First-principles data

Compound; Space group; Theory; Computed energy band gap [eV]
Cu2CdSiTe2Se2; Fmm2; r2SCAN+rVV10; 0.56